First-principles data

At the the Boltzmann equation for a metal (r2SCAN, scaled by Ziman's formula, with PBEsol's spin-orbit correction) level, TiWAu (P4/nmm, no. 129) (spin-orbit: if heavy) shows a ρ<sub>ph</sub>(77 K) from Ziman's formula (r2SCAN, with any SOC correction) of 2.96 μΩ-cm.
At the the Boltzmann equation for a metal (r2SCAN, scaled by Ziman's formula, with PBEsol's spin-orbit correction) level, Hf2NbAl (Cmcm) shows a ρ<sub>ph</sub>(77 K) from Ziman's formula (r2SCAN, with any SOC correction) of 15.55 μΩ-cm.
According to the Boltzmann equation for a metal (r2SCAN, scaled by Ziman's formula, with PBEsol's spin-orbit correction), Hf<sub>3</sub>ZnN (Cmcm, no. 63) (spin-orbit: if heavy) has a ρ<sub>ph</sub>(77 K) from Ziman's formula (r2SCAN, with any SOC correction) of 7.64 μΩ-cm.
At the the Boltzmann equation for a metal (r2SCAN, scaled by Ziman's formula, with PBEsol's spin-orbit correction) level, Hf<sub>2</sub>CoIn (C2/m, no. 12) shows a ρ<sub>ph</sub>(77 K) from Ziman's formula (r2SCAN, with any SOC correction) of 15.96 μΩ-cm.
At the the Boltzmann equation for a metal (r2SCAN, scaled by Ziman's formula, with PBEsol's spin-orbit correction) level, Th<sub>3</sub>Cu<sub>2</sub>Ge<sub>4</sub> (C2/m, no. 12) shows a ρ<sub>ph</sub>(77 K) from Ziman's formula (r2SCAN, with any SOC correction) of 11.96 μΩ-cm.
At the the Boltzmann equation for a metal (r2SCAN, scaled by Ziman's formula, with PBEsol's spin-orbit correction) level, Pd2PtAg (Cmmm) shows a ρ<sub>ph</sub>(77 K) from Ziman's formula (r2SCAN, with any SOC correction) of 2.18 μΩ-cm.
At the the Boltzmann equation for a metal (r2SCAN, scaled by Ziman's formula, with PBEsol's spin-orbit correction) level, Zr<sub>4</sub>TlC<sub>3</sub> (P6<sub>3</sub>/mmc, no. 194) shows a ρ<sub>ph</sub>(77 K) from Ziman's formula (r2SCAN, with any SOC correction) of 3.83 μΩ-cm.
According to the Boltzmann equation for a metal (r2SCAN, scaled by Ziman's formula, with PBEsol's spin-orbit correction), platinum(II) sulfide (R-3m, no. 166) (spin-orbit: if heavy) has a ρ<sub>ph</sub>(77 K) from Ziman's formula (r2SCAN, with any SOC correction) of 3.80 μΩ-cm.
According to the Boltzmann equation for a metal (r2SCAN, scaled by Ziman's formula, with PBEsol's spin-orbit correction), LaSn<sub>2</sub> (Cmmm, no. 65) has a ρ<sub>ph</sub>(77 K) from Ziman's formula (r2SCAN, with any SOC correction) of 9.46 μΩ-cm.
At the the Boltzmann equation for a metal (r2SCAN, scaled by Ziman's formula, with PBEsol's spin-orbit correction) level, Ti<sub>2</sub>Ta<sub>2</sub>C<sub>3</sub> (R-3m, no. 166) (spin-orbit: if heavy) shows a ρ<sub>ph</sub>(77 K) from Ziman's formula (r2SCAN, with any SOC correction) of 1.46 μΩ-cm.
According to the Boltzmann equation for a metal (r2SCAN, scaled by Ziman's formula, with PBEsol's spin-orbit correction), Li8CdTl3 (Cm) has a ρ<sub>ph</sub>(77 K) from Ziman's formula (r2SCAN, with any SOC correction) of 5.50 μΩ-cm.
According to the Boltzmann equation for a metal (r2SCAN, scaled by Ziman's formula, with PBEsol's spin-orbit correction), Pt<sub>3</sub>Cd<sub>2</sub>In<sub>2</sub> (R-3m, no. 166) (spin-orbit: if heavy) has a ρ<sub>ph</sub>(77 K) from Ziman's formula (r2SCAN, with any SOC correction) of 2.30 μΩ-cm.
At the the Boltzmann equation for a metal (r2SCAN, scaled by Ziman's formula, with PBEsol's spin-orbit correction) level, Ta<sub>3</sub>B<sub>2</sub> (P4/mbm, no. 127) shows a ρ<sub>ph</sub>(77 K) from Ziman's formula (r2SCAN, with any SOC correction) of 1.04 μΩ-cm.
According to the Boltzmann equation for a metal (r2SCAN, scaled by Ziman's formula, with PBEsol's spin-orbit correction), HfTa<sub>2</sub>AlC<sub>2</sub> (P6<sub>3</sub>/mmc, no. 194) has a ρ<sub>ph</sub>(77 K) from Ziman's formula (r2SCAN, with any SOC correction) of 2.41 μΩ-cm.
According to the Boltzmann equation for a metal (r2SCAN, scaled by Ziman's formula, with PBEsol's spin-orbit correction), NaHf<sub>4</sub>N<sub>5</sub> (Immm, no. 71) has a ρ<sub>ph</sub>(77 K) from Ziman's formula (r2SCAN, with any SOC correction) of 5.04 μΩ-cm.
According to the Boltzmann equation for a metal (r2SCAN, scaled by Ziman's formula, with PBEsol's spin-orbit correction), Ta<sub>3</sub>W<sub>2</sub>Mo<sub>4</sub> (I4/mmm, no. 139) (spin-orbit: if heavy) has a ρ<sub>ph</sub>(77 K) from Ziman's formula (r2SCAN, with any SOC correction) of 0.65 μΩ-cm.
At the the Boltzmann equation for a metal (r2SCAN, scaled by Ziman's formula, with PBEsol's spin-orbit correction) level, Ti4Hg2ON (P-3m1) shows a ρ<sub>ph</sub>(77 K) from Ziman's formula (r2SCAN, with any SOC correction) of 4.03 μΩ-cm.
At the the Boltzmann equation for a metal (r2SCAN, scaled by Ziman's formula, with PBEsol's spin-orbit correction) level, TaNb (Pm-3m, no. 221) (spin-orbit: if heavy) shows a ρ<sub>ph</sub>(77 K) from Ziman's formula (r2SCAN, with any SOC correction) of 3.11 μΩ-cm.
At the the Boltzmann equation for a metal (r2SCAN, scaled by Ziman's formula, with PBEsol's spin-orbit correction) level, Sc<sub>4</sub>Sb<sub>3</sub>Se (Cmmm, no. 65) shows a ρ<sub>ph</sub>(77 K) from Ziman's formula (r2SCAN, with any SOC correction) of 3.07 μΩ-cm.
According to the Boltzmann equation for a metal (r2SCAN, scaled by Ziman's formula, with PBEsol's spin-orbit correction), Ba<sub>2</sub>PtCu (R3m, no. 160) has a ρ<sub>ph</sub>(77 K) from Ziman's formula (r2SCAN, with any SOC correction) of 7.96 μΩ-cm.
According to the Boltzmann equation for a metal (r2SCAN, scaled by Ziman's formula, with PBEsol's spin-orbit correction), TlSn<sub>2</sub>Se<sub>3</sub> (P-3m1, no. 164) (spin-orbit: if heavy) has a ρ<sub>ph</sub>(77 K) from Ziman's formula (r2SCAN, with any SOC correction) of 54.49 μΩ-cm.
At the the Boltzmann equation for a metal (r2SCAN, scaled by Ziman's formula, with PBEsol's spin-orbit correction) level, Li<sub>2</sub>IrGa (F-43m, no. 216) shows a ρ<sub>ph</sub>(77 K) from Ziman's formula (r2SCAN, with any SOC correction) of 1.43 μΩ-cm.
At the the Boltzmann equation for a metal (r2SCAN, scaled by Ziman's formula, with PBEsol's spin-orbit correction) level, L12 YTl<sub>3</sub> shows a ρ<sub>ph</sub>(77 K) from Ziman's formula (r2SCAN, with any SOC correction) of 6.42 μΩ-cm.
At the the Boltzmann equation for a metal (r2SCAN, scaled by Ziman's formula, with PBEsol's spin-orbit correction) level, rocksalt tantalum carbide (Fm-3m, no. 225) shows a ρ<sub>ph</sub>(77 K) from Ziman's formula (r2SCAN, with any SOC correction) of 3.33 μΩ-cm.